Simulation summary

bare NiSi(010), in the setting Pnma, whose b is the shortest axis, surface Si atom (bonded to 4 Ni and Si, and to Si of the adsorbate; 0.1 Å above the adsorbate-free surface's top heavy atom) beside reacted SiHCl3 (split into Cl2HSi (on Ni and Si) and Cl (on Si)), coverage 0.89 per nm² by r2SCAN+rVV10 (remark: the thin slab distorts; the surface is metastable, as it has a lower form; other products may be lower) -> min. Si-Ni bond distance 2.33 angstrom, longest Si–Ni bond 2.42 angstrom, bond length d(Si-Si) 2.45 angstrom, bond distance r(Si–Si) to the adsorbate 2.31 angstrom